DFT results

crystal; space group; system; theory; remark; result
LaScO3; R-3c, #167; -; r²SCAN; -; hole mass (harmonic mean over directions) 0.865 m_e
LaTa3O9; C2/m, #12; under uniaxial strain of +1.6% in the [001] direction, other dimensions fixed; GGA-PBEsol; doubtful; hole mass (harmonic mean over directions) 1.596 m_e
Mg2ZnO3; P-3m1, #164; ε_biax = +3% in the (0001) plane; PBE+D3(BJ); doubtful; hole mass (harmonic mean over directions) 1.592 m_e
In2GaAlO6; R3, #146; ε_biax = +1% in the (0001) plane; r²SCAN+D4; -; hole mass (harmonic mean over directions) 1.944 m_e
TiWO5; I4mm, #107; fixed SnWO5 cell; GGA-PBEsol; doubtful; hole mass (harmonic mean over directions) 1.526 m_e
MoSSe; P-6m2; -0.5% uniaxial strain along [11-20]; PBE+D3(BJ); -; "hole mass (harmonic mean over directions) 0.800 m_e; energy relative to the unstrained cell 0.336 meV/atom; uniaxial stress, positive in tension -1.003 GPa"
Pb2B2O5; P-1, #2; -; GGA-PBEsol; -; hole mass (harmonic mean over directions) 2.165 m_e
GeSi2N4; P2_1/m, #11; under uniaxial strain of +2.4% in the [001] direction, other dimensions fixed; GGA-PBE; -; "hole mass (harmonic mean over directions) 1.284 m_e; uniaxial stress, positive in tension 8.620 GPa"
Ge3Si3N8; Cc; -; GGA-PBEsol; -; hole mass (harmonic mean over directions) 1.418 m_e
CaPbZr2O6; P4/mmm; -; GGA-PBE; doubtful; hole mass (harmonic mean over directions) 1.871 m_e
K4CdAs2; R-3m, #166; -; r²SCAN; -; hole mass (harmonic mean over directions) 2.046 m_e
MgZnO2; P-3m1, #164; -; r²SCAN+D3(BJ)-ATM; -; hole mass (harmonic mean over directions) 1.306 m_e
LiPb2O6I; Fm-3m, #225; ε_biax = +3% in the (111) plane; TPSS; doubtful; hole mass (harmonic mean over directions) 1.737 m_e
ZrTiO4; P-4m2, #115; -; GGA-PBE; doubtful; hole mass (harmonic mean over directions) 1.159 m_e
ScGaInAlO6; Cm; -; TASK; doubtful; hole mass (harmonic mean over directions) 2.199 m_e
Na2PtO2; Immm, #71; ε_biax = -1.2% in the (001) plane; TPSS; -; hole mass (harmonic mean over directions) 2.304 m_e
Sc4Se3Te3; -; two-dimensional crystal; revTPSS; -; hole mass (harmonic mean over directions) 0.239 m_e
BiSeS; C2/m, #12; -; r²SCAN; -; hole mass (harmonic mean over directions) 0.491 m_e
Ta2O5; Cm; -; DFT-LDA; -; hole mass (harmonic mean over directions) 2.229 m_e
AsF5; P6_3/mmc, #194; -; r²SCAN+D3(BJ); doubtful; hole mass (harmonic mean over directions) 8.432 m_e
Sc2InGaS6; Cm, #8; ε_biax = +1% in the (001) plane; r²SCAN+rVV10; -; hole mass (harmonic mean over directions) 0.782 m_e
Ba2ZrTiO6; Pmm2; +1% biaxial strain in the (010) plane, other dimensions held; vdW-DF-cx; doubtful; hole mass (harmonic mean over directions) 1.305 m_e
HfZrO4; Pc, #7; ε_biax = -0.5% in the (001) plane; GGA-PBEsol; -; "hole mass (harmonic mean over directions) 1.962 m_e; energy relative to the unstrained cell 0.938 meV/atom; mean in-plane stress, positive in tension -2.390 GPa"
MgZr2O5; Cmcm, #63; -; GGA-PBEsol; doubtful; hole mass (harmonic mean over directions) 1.143 m_e